Within RPBE, the (010) surface of Ni2GeSi (Pmc21) (5.7 Å film) is found to have a workfunction of 3.9 eV.